{"formula": "tungsten monocarbide (WC)", "sg": "P-6m2", "case": "WC-type structure, in uniaxial strain normal to (10-10), lateral lattice held", "xc": "RPBE", "remark": "not checked against measurements", "ideal strength in uniaxial strain (first peak of the true stress) [GPa]": 68.5, "engineering tensile strain at the peak stress [%]": 21}